DFT results

crystal & symmetry & system & method & calculated band gap [eV] \\
\hline
monoclinic Sc2BAl3N6 & Cm & - & optB88-vdW & 1.78 \\
cubic ordered Sc0.25Al0.75N & Pm-3m & - & GW (G0W0 from PBE) & 3.55 \\
tetragonal MnFeAl2Sn2 & P-4m2 & -3.6% (001) biaxial strain, out-of-plane dimension fixed & GGA-PBEsol & 0.00 \\
orthorhombic Al7N2P3As2 & Imm2 & +2% strain applied along the [001] axis & LAK & 0.70 \\